Simulation summary

According to DFT (r2SCAN), wurtzite GaN with Li on 12.5% of the cation sites and Ti on 25% of the cation sites (stress-free, one quasi-random Ga30Ti12Li6N48 cell) (remark: the same calculation in r2SCAN+rVV10 missed its lab check) has an optical permittivity perpendicular to c of 6.07 and an optical permittivity along c of 6.42.

At the optB88-vdW//rev-vdW-DF2 level, the reaction HF* → F* + H* on Mo/Si-terminated tetragonal MoSi2(110) (remark: not checked against measurements) shows a reaction energy (each species adsorbed separately) of -1.01 eV.

According to r2SCAN+rVV10//rev-vdW-DF2, SiF adlayer on Si-terminated NbSi2(10-12) (1.53 nm² cell) (remark: not checked against measurements; the surface itself rearranges) has a mean formation energy per adsorbate (5.9 per nm², against HF(g), SiH4(g) and H2(g)) of -1.73 eV.

At the LAK on r2SCAN geometries level, an In atom (neighbours O at 2.07, 2.09, 2.12 and 2.40 Å; nearest metal Ga at 2.92 Å; 2.31 Å from the defect) with the most spin in its sphere at an O vacancy holding one H (charge 0; as H on metal; the missing O was bonded to 3 In; nearest metals In at 2.0 Å, In at 2.3 Å, In at 2.5 Å, In at 3.0 Å and In at 3.5 Å) in a-In–Ga–Zn–O with cation ratio In:Ga:Zn = 3:2:1 (remark: a learned potential made the glass; it may ionize in a larger cell; this form is never the stable one in HSE06) shows a net s spin on the atom (in its PAW sphere) of 0.086 electrons, a net p spin on the atom (in its PAW sphere) of 0.061 electrons and a net d spin on the atom (in its PAW sphere) of 0.007 electrons.

According to scalar-relativistic PBE0, a pair of neutral In and La atoms in vacuum (lowest electronic state found, relative to the separate atoms) (remark: not checked against measurements) has an interaction energy (1.4 Å apart) of 61.27 eV, an interaction energy (1.5 Å apart) of 42.77 eV, an interaction energy (1.6 Å apart) of 29.68 eV, an interaction energy (1.8 Å apart) of 13.81 eV, an interaction energy (2 Å apart) of 5.902 eV and an interaction energy (2.2 Å apart) of 2.027 eV.

At the LC-ωPBE-D3(BJ)/SMD//B3LYP-D4 level, the aqueous cleavage of the Ge-O bond of Ge(OH)2F-OGe(OH)3 (a cluster model of GeO2) by acid hydrolysis with H3O⁺ (3 further explicit waters, etchant at 1 mol/L, associative path) (remark: this method missed its lab check; probably too high, as the hydronium must stay beside the bond) shows a Gibbs energy of the reactant complex relative to the separated reactants (25 °C) of 27.7 kJ/mol, a Gibbs energy of the first transition state relative to the separated reactants (Ge-O forms, 25 °C) of 47.4 kJ/mol, a Gibbs energy of the first intermediate relative to the separated reactants (adduct, 25 °C) of 27.5 kJ/mol, a Gibbs energy of the second transition state relative to the separated reactants (H transfer, 25 °C) of 40.7 kJ/mol, a Gibbs energy of the second intermediate relative to the separated reactants (adduct, 25 °C) of 38.8 kJ/mol and a Gibbs energy of the third intermediate relative to the separated reactants (adduct, 25 °C) of 35.3 kJ/mol.

At the rev-vdW-DF2//r2SCAN+rVV10 level, the reaction [I]* + HfCp(NMe2)3 → NMe2* + [I]Hf(C5H5)(NMe2)2 (HfCp(NMe2)3 = (cyclopentadienyl)tris(dimethylamido)hafnium) at a full inhibitor layer of iodoethane (bound by EtI → C2H5* + I*; 1.7 per nm²), less one molecule per cell, on amorphous HfO2 with 6.7 OH per nm² (1.19 nm² cell) (remark: not checked against measurements; one patch of a glass that a learned potential made) shows a transition-state energy (relative to the separated reactants) of 0.45 eV and an activation barrier (from the adsorbed state) of 1.58 eV.

According to DFT (r2SCAN), polar orthorhombic (Pca21) HfO2 with W on 6.25% of the cation sites and compensating vacancies on 3.12% of the cation sites (stress-free, one quasi-random Hf29W2O64 cell, uniform polarization reversal through the tetragonal structure) (remark: not checked against measurements; the tetragonal structure is distorted) has a switching barrier of 61.8 meV per formula unit, an energy of the reversed state relative to the start, with the dopants left in place of 3.0 meV per formula unit and a spontaneous polarization (half the charge switched along c) of 51.4 μC/cm².